Simulation summary

Cr(110) on Ta-ended TaN(10−11) (tungsten carbide structure)
functional: r2SCAN+rVV10
work of separation: 4.41 J/m²
work of adhesion (at most twice the metal's surface energy): 4.41 J/m²
contact angle: 66.1 degrees
spacing: 2.38 Å

Ge/Si heterostructure, pseudomorphic on Si0.5Ge0.5(001)
functional: HSE06 + spin-orbit coupling
electron barrier from the first layer into the second: -0.674 eV
hole barrier from the first layer into the second: 0.785 eV
calculated first layer's gap: 0.681 eV
calculated second layer's gap: 0.793 eV
measured: the interface of Si with Ge: conduction band offset 0.15 eV (Si's edge is the higher, 298 K, n-n heterojunction, Ge grown on cleaved Si, current-voltage), valence band offset 0.39 eV (Ge's edge is the higher, (001) face, Ge deposited by CVD on (001) Si, probably not pseudomorphic, reverse-bias capacitance)